NbW2B6 (R-3m) was studied in r²SCAN-L (remark: doubtful: it includes the strain energy of another functional's geometry), where its mixing enthalpy with respect to P6/mmm NbB₂ and P6/mmm WB₂ equals -19.82 meV/atom.